{"formula": "rhombohedral Mg2Pd3In", "sg": "No. 166", "xc": "DFT (PBEsol)", "formation energy [eV per atom]": -0.5}
{"formula": "monoclinic ordered In0.25Ga0.25Al0.5P", "sg": "No. 8", "xc": "GAM", "remark": "doubtful: it includes the strain energy of another functional's geometry", "formation energy [eV per atom]": -0.1}
{"formula": "tetragonal YZrSn", "sg": "No. 129", "xc": "hybrid DFT (HSE06)", "formation energy [eV per atom]": -0.7}
{"formula": "Al6GaN3As4", "sg": "R3m", "xc": "optB88-vdW", "remark": "doubtful: it includes the strain energy of another functional's geometry", "formation energy [eV per atom]": -0.6}
{"formula": "monoclinic Ag2PbBr4", "sg": "No. 12", "xc": "LAK", "remark": "doubtful: it includes the strain energy of another functional's geometry", "formation energy [eV per atom]": -0.9}
{"formula": "tetragonal Rb2CdF4", "sg": "No. 139", "xc": "DFT (PBEsol)", "formation energy [eV per atom]": -2.5}
{"formula": "rhombohedral LiIn2BiI6", "sg": "No. 146", "xc": "DFT (r2SCAN)", "formation energy [eV per atom]": -0.8}
{"formula": "TaVSi2", "sg": "P2/m", "xc": "DFT (r2SCAN)", "formation energy [eV per atom]": -0.2}
{"formula": "tetragonal Na2LiSbS4", "sg": "No. 111", "xc": "DFT (PBEsol)", "formation energy [eV per atom]": -0.7}
{"formula": "hexagonal BaBi", "sg": "No. 187", "xc": "DFT (PBEsol)", "formation energy [eV per atom]": -0.9}
{"formula": "chalcopyrite MgSiAs2", "sg": "No. 122", "xc": "PET-OMat-S (machine-learned potential)", "formation energy [eV per atom]": -0.3}
{"formula": "tetragonal VPd2Cu", "sg": "No. 123", "xc": "SevenNet-l3i5 (machine-learned potential)", "formation energy [eV per atom]": -0.2}
{"formula": "rhombohedral Hf3TaN3", "sg": "No. 160", "xc": "SevenNet-0 (machine-learned potential)", "formation energy [eV per atom]": -1.3}
{"formula": "monoclinic In4Al2AsPSb4", "sg": "No. 5", "xc": "LAK", "remark": "doubtful: it includes the strain energy of another functional's geometry", "formation energy [eV per atom]": -0.3}
{"formula": "trigonal Al3N2P", "sg": "No. 156", "xc": "PET-OMAD-S (machine-learned potential)", "formation energy [eV per atom]": -0.9}
{"formula": "monoclinic BeAlSiPN2", "sg": "No. 9", "xc": "DFT (PBEsol)", "formation energy [eV per atom]": -0.9}
{"formula": "rhombohedral ordered In0.8Al0.2P0.8Sb0.2", "sg": "No. 160", "xc": "DFT (PBEsol)", "formation energy [eV per atom]": -0.2}
{"formula": "tetragonal Ti3MoC2N2", "sg": "No. 99", "xc": "PET-OMAD-S (machine-learned potential)", "formation energy [eV per atom]": -1.2}
{"formula": "hexagonal TaRhNi", "sg": "No. 194", "xc": "hybrid DFT (HSE06)", "formation energy [eV per atom]": -0.5}
{"formula": "Ag2Pt5Cu", "sg": "I4/mmm", "xc": "DFT (r2SCAN)", "formation energy [eV per atom]": 0.0}
{"formula": "tetragonal RbKS", "sg": "No. 129", "xc": "hybrid DFT (HSE06)", "formation energy [eV per atom]": -1.1}
{"formula": "tetragonal BeAg2SiS4", "sg": "No. 121", "xc": "DFT (PBEsol)", "formation energy [eV per atom]": -0.5}
{"formula": "cubic MnGe4", "sg": "No. 229", "xc": "DFT (LDA)", "remark": "doubtful: it includes the strain energy of another functional's geometry", "formation energy [eV per atom]": 0.2}
{"formula": "Cu2AgZn", "sg": "P4mm", "xc": "hybrid DFT (HSE06)", "remark": "doubtful: it includes the strain energy of another functional's geometry", "formation energy [eV per atom]": 0.0}
{"formula": "MoVAl6", "sg": "P4/mmm", "xc": "r2SCAN+SOC", "formation energy [eV per atom]": -0.3}
{"formula": "tetragonal VW2B2", "sg": "No. 127", "xc": "hybrid DFT (HSE06)", "formation energy [eV per atom]": -0.6}
{"formula": "tetragonal VGaFe2", "sg": "No. 123", "xc": "DFT (PBEsol)", "formation energy [eV per atom]": -0.3}
{"formula": "triclinic BiSb3P4Te4", "sg": "No. 1", "xc": "vdW-DF-cx", "remark": "doubtful: it includes the strain energy of another functional's geometry", "formation energy [eV per atom]": 0.1}
{"formula": "orthorhombic Mg3Se2Te", "sg": "No. 44", "xc": "hybrid DFT (HSE06)", "formation energy [eV per atom]": -1.3}
{"formula": "monoclinic ordered ZnPbSe0.5S1.5", "sg": "No. 6", "xc": "r2SCAN+rVV10", "formation energy [eV per atom]": -0.8}
{"formula": "orthorhombic ordered NbAs0.25P0.75", "sg": "No. 25", "xc": "DFT (PBEsol)", "formation energy [eV per atom]": -1.0}
{"formula": "triclinic As4S7", "sg": "No. 2", "xc": "rVV10", "formation energy [eV per atom]": -0.1}